Computed values

TaN in P63/mmc was studied in DFT-r2SCAN, where its D(E) averaged from about 0.2 eV below to about 0.2 eV above E<sub>F</sub> equals 0.208 states/eV per atom.

Within DFT-PBE, an atomically thin sheet of TiZrSnS<sub>6</sub> is found to have an electron affinity of 5.9 eV.

Within MACE-MPA-0 (machine-learned potential), Sr2ZrTiO6 in P4/mmm is found to have an atomic volume of 13 Å^3/atom.

Within BLYP, trigonal MoTaN<sub>2</sub> in P-3m1 (+1.6% biaxial strain in the (10-10) plane) is found to have an atomic volume of 11 Å^3/atom.

Within HSE06@PBE, orthorhombic Ga<sub>2</sub>Ca<sub>5</sub>As<sub>6</sub> in Pbam (at 2 GPa) is found to have a calculated minimum vertical band gap of 0.748 eV.

hexagonal AlBa<sub>3</sub>PO<sub>7</sub> in P6<sub>3</sub>mc was studied in SevenNet-0 (machine-learned potential), where its atomic volume equals 18 Å^3/atom.

monoclinic ZnMg<sub>2</sub>Cl<sub>6</sub> in C2/m was studied in PET-OMat-S+D3(BJ) (machine-learned potential), where its atomic volume equals 22 Å^3/atom.

hexagonal MoAsBr in P-6m2 was studied in rVV10 (remark: without LO-TO splitting), where its highest Γ-point phonon frequency equals 214 cm⁻¹.